First-principles data

We ran rev-vdW-DF2 on MoO2Cl2 adsorbed on Mo(321) precovered with 7.2 Cl per nm² (1.11 nm² cell) (remark: the layer rearranges into a higher form than its reference, and a lower one may exist) and found that its nearest-neighbour distance from adsorbate Mo to surface Mo is 2.52 angstrom, its smallest bond length between Cl of the adsorbate and Mo of the surface is 2.46 angstrom, its smallest bond length between O of the adsorbate and Mo of the surface is 2.03 angstrom, its maximum Mo-Cl bond length within the adsorbate is 2.48 angstrom and its maximum Mo-O bond length within the adsorbate is 2.09 angstrom.